Q: What does WC give for the point defect Cl<sub>Se</sub> (site 4 of 5) in ordered Cd<sub>0.2</sub>Hg<sub>0.6</sub>Zn<sub>0.2</sub>Se (#44) (1 out of 15) (remark: doubtful: it includes the strain energy of another functional's geometry)?
A: The substitution energy is 0.15 eV.

Task: estimate the PET-MAD-S 1.6+D3(BJ) (machine-learned potential) result for a free-standing 2D crystal of LaFAt<sub>2</sub> (#160) (layer number N = 1).
Answer: E<sub>form</sub> -2.52 eV per atom

Task: estimate the DFT (r2SCAN) result for P substituting for Te (next to 1 Ag and 3 Pt) in Pt3Ag3Te8 (R-3m) (1 in 16).
Answer: mean density of states in a window of roughly ±0.4 eV centred on E<sub>F</sub> 0.483 states/eV per atom

Q: What does AM05 give for the point defect Zr<sub>i</sub><sup>0</sup> in Ba<sub>3</sub>ZrTa<sub>2</sub>O<sub>9</sub> (#123) (periodic cell with 30 atoms)?
A: The mean density of states in a window of roughly ±0.4 eV centred on E<sub>F</sub> is 0.258 states/eV per atom.

Q: What does hybrid DFT (HSE06) give for the point defect As<sub>P</sub><sup>0</sup> (next to 4 Ga) in ordered In<sub>0.5</sub>Ga<sub>0.5</sub>P<sub>0.5</sub>As<sub>0.5</sub> (#115) (32-atom simulation cell, with respect to the elemental phases)?
A: The defect formation energy is -0.01 eV.

Q: What does DFT (r2SCAN) give for a neutral Cu vacancy (site 3 of 4) in Au5Cu7 (C2/m) (36-atom cell, Cu-rich)?
A: The defect formation energy is 0.80 eV.

Q: What does HISS give for La<sub>2</sub>ScAlO<sub>6</sub> (#14)?
A: The calculated widest gap in the density of states around E<sub>F</sub> is 6.693 eV and the calculated energy of the lowest unoccupied state relative to the highest occupied state is 6.693 eV.

Q: What does MACE-MPA-0 (machine-learned potential) give for the point defect Ga<sub>Si</sub> in HfNi<sub>4</sub>Si<sub>2</sub> (#136) (1 out of 8)?
A: The substitution energy is 1.03 eV.

Q: What does HSE12s+SOC give for a (11-20)-oriented surface of CaHgBr<sub>2</sub> (#166) (slab thickness = 10.4 Å) (remark: doubtful: the result may owe much to the strain of another method's geometry)?
A: The calculated band gap is 2.72 eV.

Q: What does DFT-PBEsol give for a (10-10)-oriented surface of Mg<sub>3</sub>Pt<sub>2</sub>PdGa<sub>3</sub> (#189) (slab thickness = 18.1 Å)?
A: The workfunction is 3.99 eV.

Task: estimate the PET-OMat-S (machine-learned potential) result for Y3Ag2Al (P-3m1).
Answer: bulk modulus B<sub>0</sub> 63 GPa

Q: What does MS-PBEl give for a (100) film of MnAl (about 8 Å thick (on the ordered crystal's own axes), with Sn for the outermost Al)?
A: The mean density of states in a window of roughly ±0.2 eV centred on E<sub>F</sub> is 0.607 states/eV per atom, the spin polarisation near the Fermi level is -20.44 % and the largest atomic spin magnetic moment is 2.821 μ_B.